{"compound": "Cs6Ta5ReOCl4F30", "space_group": "P1", "method": "a fit to the RPA's screening (on r2SCAN's bands)", "screening wavenumber [Å⁻¹]": 1.32}
{"compound": "hexagonal Li1 P1 Sr1", "space_group": "P6_3/mmc, hexagonal", "method": "a fit to the RPA's screening (on r2SCAN's bands)", "screening wavenumber [Å⁻¹]": 1.19}
{"compound": "triclinic Mo1 O22 Sn2 Sr2 V4 W1", "space_group": "P1, triclinic", "method": "a fit to the RPA's screening (on r2SCAN's bands)", "screening wavenumber [Å⁻¹]": 1.31}
{"compound": "triclinic Mg4 O30 Zr13", "space_group": "P1, triclinic", "method": "a fit to the RPA's screening (on r2SCAN's bands)", "screening wavenumber [Å⁻¹]": 1.42}
{"compound": "rhombohedral sodium tantalate (NaTaO3)", "space_group": "R3c, rhombohedral", "method": "a fit to the RPA's screening (on r2SCAN's bands)", "screening wavenumber [Å⁻¹]": 1.35}
{"compound": "tetragonal Be3 Mg1 Se4", "space_group": "I-42m, tetragonal", "method": "a fit to the RPA's screening (on r2SCAN's bands)", "screening wavenumber [Å⁻¹]": 1.23}
{"compound": "monoclinic O14 Si4 Sr1 Ta2", "space_group": "Pc, monoclinic", "method": "a fit to the RPA's screening (on r2SCAN's bands)", "screening wavenumber [Å⁻¹]": 1.30}
{"compound": "orthorhombic silicon monotelluride (SiTe)", "space_group": "Cmc2_1, orthorhombic", "method": "a fit to the RPA's screening (on r2SCAN's bands)", "screening wavenumber [Å⁻¹]": 1.17}
{"compound": "rutile hafnium oxide", "method": "a fit to the RPA's screening (on r2SCAN's bands)", "screening wavenumber [Å⁻¹]": 1.45}
{"compound": "CaMg3Ti4O12", "space_group": "R3", "method": "a fit to the RPA's screening (on r2SCAN's bands)", "screening wavenumber [Å⁻¹]": 1.43}
{"compound": "Be3AlPSe3", "space_group": "Pmc21", "method": "a fit to the RPA's screening (on r2SCAN's bands)", "screening wavenumber [Å⁻¹]": 1.25}
{"compound": "trigonal La1 Mg2 N4 V1", "space_group": "P3_121, trigonal", "method": "a fit to the RPA's screening (on r2SCAN's bands)", "screening wavenumber [Å⁻¹]": 1.35}
{"compound": "cubic H6 Ru1 Sr2", "space_group": "Fm-3m, cubic", "method": "a fit to the RPA's screening (on r2SCAN's bands)", "screening wavenumber [Å⁻¹]": 1.32}
{"compound": "tetragonal As4 Cu1 Ga1 Si2", "space_group": "I-4, tetragonal", "method": "a fit to the RPA's screening (on r2SCAN's bands)", "screening wavenumber [Å⁻¹]": 1.22}
{"compound": "tetragonal Al1 B1 N2", "space_group": "I-42d, tetragonal", "method": "a fit to the RPA's screening (on r2SCAN's bands)", "screening wavenumber [Å⁻¹]": 1.50}
{"compound": "cristobalite-type boron phosphate", "method": "a fit to the RPA's screening (on r2SCAN's bands)", "screening wavenumber [Å⁻¹]": 1.47}
{"compound": "monoclinic Bi1 Hf1 O6 Sc1 Sr1", "space_group": "Pc, monoclinic", "method": "a fit to the RPA's screening (on r2SCAN's bands)", "screening wavenumber [Å⁻¹]": 1.40}
{"compound": "Al2Ti3O9", "space_group": "C2/c", "method": "a fit to the RPA's screening (on r2SCAN's bands)", "screening wavenumber [Å⁻¹]": 1.43}
{"compound": "tetragonal Hg1 Na1 Rb1 Sn1 Te4", "space_group": "I-4, tetragonal", "method": "a fit to the RPA's screening (on r2SCAN's bands)", "screening wavenumber [Å⁻¹]": 1.07}
{"compound": "orthorhombic bismuth oxide (Bi2O3)", "space_group": "Iba2, orthorhombic", "method": "a fit to the RPA's screening (on r2SCAN's bands)", "screening wavenumber [Å⁻¹]": 1.29}
{"compound": "cubic As1 K2 O6 Ta1", "space_group": "Fm-3m, cubic", "method": "a fit to the RPA's screening (on r2SCAN's bands)", "screening wavenumber [Å⁻¹]": 1.47}
{"compound": "orthorhombic Lu1 Nd1 O6 Sc2", "space_group": "Pmn2_1, orthorhombic", "method": "a fit to the RPA's screening (on r2SCAN's bands)", "screening wavenumber [Å⁻¹]": 1.45}
{"compound": "Cd2GeTe2Se", "space_group": "R3m", "method": "a fit to the RPA's screening (on r2SCAN's bands)", "screening wavenumber [Å⁻¹]": 1.15}
{"compound": "rhombohedral Cs1 K1 Sb1", "space_group": "R-3m, rhombohedral", "method": "a fit to the RPA's screening (on r2SCAN's bands)", "screening wavenumber [Å⁻¹]": 1.03}